Simulation summary

bare Cu(111) as against amorphous SiO$_2$ with 4.1 × 10¹⁴ OH/cm², initial uptake of HfCl4 after the inhibitor CF3COOH (100 Pa; a full layer wherever it stays), precursor gas at 10 Pa by transition-state theory on optB88-vdW//r²SCAN+rVV10 (no better than guessing on published processes) (remark: r2SCAN+rVV10 missed its lab check on sticking probabilities; first steps on ideal surfaces, not a film's selectivity; one patch of a glass that a learned potential made; the slab has a lower form; this approach missed its lab check on selectivity; uptake on Cu(111) is rough) -> log10 of the relative uptake rate on Cu(111) versus SiO$_2$ at 150 °C -20.0